formula & system & theory & remark & initial-state ΔBE(In 1s) vs. the In mean in the defect-free film [eV] & defect-induced initial-state shift in the In 1s binding energy of the same atom [eV] \\
\hline
InGaZnO$_{4}$ (amorphous, quench rate = 3 K/ps) & In atom (with a share of the trapped electrons; neighbours O at 2.11, 2.21 and 2.39 Å; nearest metal Ga at 2.97 Å; 1.5 Å from the defect) at an O vacancy (charge 0; the missing O was bonded to 1 In, 1 Ga and 2 Zn; nearest metals In at 1.5 Å, Ga at 1.8 Å, Zn at 2.2 Å, Zn at 2.7 Å and Ga at 3.5 Å) & r2SCAN meta-GGA & not checked against measurements; a learned potential made the glass; includes a lasting rearrangement of the glass; with the core hole its sign may differ & 0.35 & 0.45 \\